Simulation summary

AlN(0001), with three F for every four top Al atoms, surface Al atom (bonded to 3 N, and to Cl of the adsorbate; 1.7 Å below the adsorbate-free surface's top heavy atom; one of 2 alike) beside intact adsorbed AlCl3, coverage 1.00 per nm² by r²SCAN ΔSCF on r²SCAN+rVV10 geometries (remark: its lab check passed, but had no case like this; the slab has an unscreened polarization field; partly dissociated, with a bond stretched by over 18%; at best metastable, as a reacted form is lower; a bond of the surface opens) => screening component of the substrate-referenced aluminum 2p3/2 binding-energy shift 0.10 eV